Simulation summary

sodium chromium oxide (space group No. 194) by r2SCAN+U → maximum local magnetic moment 2.44 μB, μ_0M_s 0.00 T, magnetic energy difference ΔE = E_other − E_FM (lowest-energy other order) -22 meV per magnetic atom
TcNi6Ga (space group No. 123) by DFT-r2SCAN → maximum local magnetic moment 0.95 μB, μ_0M_s 0.27 T, magnitude of the spin polarisation P at the Fermi energy 40 %, magnetic energy difference ΔE = E_other − E_FM (lowest-energy other order) 23 meV per magnetic atom
CuPdF4 (space group No. 14) by DFT-r2SCAN (remark: the magnetic order is undecided) → maximum local magnetic moment 0.71 μB, μ_0M_s 0.15 T, magnetic energy difference ΔE = E_other − E_FM (lowest-energy other order) 1 meV per magnetic atom
Li2Fe3F8 (space group No. 12) by DFT-HSE06 (remark: the magnetic order is undecided) → maximum local magnetic moment 3.50 μB, μ_0M_s 0.89 T